First-principles data

According to RPBE ΔSCF on r²SCAN+rVV10 geometries, a surface Ir atom (bonded to H and 9 Ir; level with the adsorbate-free surface's top heavy atom; one of 2 alike) beside reacted SiH4 (split into SiH (on Ir) and 3 × H (on Ir)) on pristine Ir(111) (coverage 0.98 per nm²) (remark: its lab check passed, but had no case like this; other products may be lower) has a core-level Ir 4f7/2 binding energy (from the Fermi level, calibrated to one measured line) of 60.36 eV and a core-level Ir 4f7/2 binding-energy shift (relative to the substrate's own line) of -0.45 eV.